Computed values

MgCu2 [P6_3/mmc, hexagonal], neutral Mg vacancy (V_Mg), 36-atom cell
functional: HSE06
D(E) averaged from about 0.4 eV below to about 0.4 eV above E_F: 0.300 states/eV per atom

Y2Pd4GaSn3 [P-4m2, tetragonal], neutral Sn vacancy (V_Sn) (5-fold site), 30-atom cell
functional: PBEsol
D(E) averaged from about 0.4 eV below to about 0.4 eV above E_F: 0.540 states/eV per atom

ZrVSe4 [P21]
functional: PBEsol
formation energy from the elements: -0.9 eV per atom

Co2PdNi3 [C2/m, monoclinic]
functional: PET-OMat-S (machine-learned potential)
Voigt–Reuss–Hill shear modulus: 83.06 GPa
E_Hill: 213.0 GPa
isotropic Poisson ratio (VRH): 0.282
isotropic aggregate V_P: 5.357 km/s
transverse acoustic velocity v_T in polycrystalline form: 2.952 km/s
Debye temperature (elastic): 432.4 K